Computed values

PBE gives α-WO3 [No. 130] (remark: doubtful: it includes the strain energy of another functional's geometry) a heat of formation of -2.24 eV atom⁻¹. In the lab, WO3 (monoclinic, P21/c) shows a formation enthalpy of -842.7 kJ/mol, or -2.184 eV/atom (298 K).

LDA gives a two-dimensional (2D) nanosheet of GeAs2STe3 a heat of formation of -0.06 eV atom⁻¹.